Calculated properties

[GGA-PBEsol] V15Fe (Cmmm), P = 4 GPa: density of electronic states g(E) within roughly 0.4 eV on either side of the Fermi level = 1.387 states/eV per atom
[r²SCAN] Mn3CoFe6Ni6 (I4mm), +1.5% [001] uniaxial strain: density of electronic states g(E) within roughly 0.4 eV on either side of the Fermi level = 0.657 states/eV per atom, spin polarisation near the Fermi level = -48.91 %, largest on-site spin moment = 3.611 Bohr magnetons, ΔE vs. the undeformed cell = 1.314 meV/atom, longitudinal stress in uniaxial tension (+) or compression (−) = 2.535 GPa
[mBEEF] AgAu5In4Sb4 (P-1), +0.5% biaxial strain in the (100) plane: density of electronic states g(E) within roughly 0.4 eV on either side of the Fermi level = 0.375 states/eV per atom
[vdW-DF3-opt1] IrIn2 (Fddd): density of electronic states g(E) within roughly 0.4 eV on either side of the Fermi level = 0.536 states/eV per atom
[GGA-PBEsol] UCoAl4 (P-62m), +3% uniaxial strain along [0001]: density of electronic states g(E) within roughly 0.4 eV on either side of the Fermi level = 1.176 states/eV per atom, spin polarisation near the Fermi level = 46.46 %, largest on-site spin moment = 1.442 Bohr magnetons, ΔE vs. the undeformed cell = 7.432 meV/atom, longitudinal stress in uniaxial tension (+) or compression (−) = 4.942 GPa
[HSE] Hf4NbS8Te2 (P3m1): density of electronic states g(E) within roughly 0.4 eV on either side of the Fermi level = 0.257 states/eV per atom
[GGA-PBEsol] Ca3Ni8In (R3m), P = 15 GPa: density of electronic states g(E) within roughly 0.4 eV on either side of the Fermi level = 0.731 states/eV per atom
[WC] Pd2BiSbAs2 (P21): density of electronic states g(E) within roughly 0.4 eV on either side of the Fermi level = 0.378 states/eV per atom